Calculated properties

* cerium manganese germanide CeMnGe (space group No. 129), (001) facet: RPBE adsorption energy of H by RPBE -0.36 eV, adsorption energy of N by RPBE -0.70 eV, adsorption energy of H less that of N by RPBE 0.34 eV